compound; symmetry; functional; result
tetragonal SnHfO4; P-4m2; PBEsol; "lowest ω_opt(Γ) (< 0 if imaginary) 37.41 cm⁻¹; mean electronic dielectric constant ε∞ 5.251; static refractive index n(0) averaged over directions 2.292; birefringence Δn (ne − no) -0.064"
orthorhombic AlMnBa2O5; Imma; PBE+U; "length of lattice vector a 5.685 Å; b 15.98 Å; c-axis length 5.870 Å"
monoclinic TiZrHf2N4; Cm; PET-OMAD-S (machine-learned potential); "Hill-averaged shear modulus GH 143.3 GPa; Hill-averaged Young's modulus 358.3 GPa; Voigt-Reuss-Hill Poisson ratio ν_VRH 0.250; polycrystalline P-wave velocity 6.427 km/s; vt (polycrystal) 3.708 km/s; elastic Debye temperature θD 551.2 K"
tetragonal SnAg2Sc2; P4/mbm; PET-OMat-S (machine-learned potential); bulk modulus 78 GPa